First-principles data

| crystal | space group | system | functional | remark | result |
|---|---|---|---|---|---|
| YPt2Zn3 | Imm2, no. 44 | cell parameters taken from YPt2Au3 | PBEsol | - | density of states within about 0.2 eV of the Fermi level 0.400 states/eV per atom; Drude plasma energy (mean over directions) 3.902 eV; resistivity times mean free path, ρλ (mean over directions) 18.11 10⁻¹⁶ Ω m² |
| α-FeSi2 | - | ε_biax = -0.8% in the (001) plane | HSE06 | - | density of states within about 0.2 eV of the Fermi level 0.302 states/eV per atom; mean Fermi velocity 3.113 10⁵ m/s; energy relative to the unstrained cell 2.217 meV/atom; mean in-plane stress, positive in tension -3.866 GPa |
| HfZrIn | P4/nmm, no. 129 | ε_biax = -3.6% in the (110) plane | LDA (VWN) | - | density of states within about 0.2 eV of the Fermi level 0.860 states/eV per atom |
| NbBrCl | P3m1, no. 156 | cell parameters taken from VBrCl | r2SCAN+rVV10 | doubtful: a missing or small moment may come from starting with too little spin, or none | density of states within about 0.2 eV of the Fermi level 0.753 states/eV per atom; mean Fermi velocity 4.160 10⁵ m/s |